First-principles data

## LaIn4 (Imma, #74)
r2SCAN results
density of states at the Fermi energy: 0.43 per eV per atom

## TlFe3F9 (Amm2, #38)
r2SCAN+U results
2p orbital population per F atom (occupied states): 5.7
F 2p-band center vs. VBM (occupied states): -5.41 eV